DFT results

formula	space group	functional	remark	net magnetic moment μ [μB/atom]
ZnAlSiAsTe3	Cm	hybrid DFT (HSE06)	-	0.00
CdGaGeInN4	Pc	DFT (r2SCAN)	-	0.00
O4VW	C2/m	r²SCAN+U	-	0.00
pyrite-type RuS2	Pa-3	DFT (r2SCAN)	-	0.00
K4Cd4W3MoTe8Cl12	R3	r²SCAN+rVV10	-	0.00
O13Si2W3	P1	r²SCAN+U	-	0.00
Sb2Zn	P2_1/c	DFT (r2SCAN)	-	0.00
In2Pt15Sn2Th	R-3m	DFT (r2SCAN)	-	0.00
GaRbSi7Te12	P1	DFT-PBEsol	-	0.00
S4Tm3	Cmmm	r²SCAN+rVV10	4f moments left out	0.00
AgCrF3O3V	Pnma	r²SCAN+U	-	0.00
Zr2MoCo2	Immm	DFT (r2SCAN)	-	0.00
delafossite AgTaN2	R-3m	hybrid DFT (HSE06)	-	0.00
PbSbSeSF	C2/m	HSE06+D3	-	0.00
O12Tb4Ti3	P-1	DFT (r2SCAN)	4f moments left out	0.00
ReRuSi2	Fm-3m	DFT-PBEsol	-	0.00